Sn2GeSi3N8 in C2/m, no. 12
functional: DFT (r2SCAN)
a-axis length: 10.09 angstrom
unit cell dimension b: 5.874 angstrom
c lattice constant: 5.846 angstrom

In3Ga3P2Sb4 in Cm, no. 8, Pb_In (site 1 of 3), 1/9 substitution
functional: DFT (r2SCAN)
a-axis length: 14.47 angstrom
unit cell dimension b: 4.358 angstrom
c lattice constant: 12.30 angstrom
average distance from the dopant site to its 4 nearest neighbors: 2.850 angstrom
lattice volume change on a per-atom basis: 1.070 %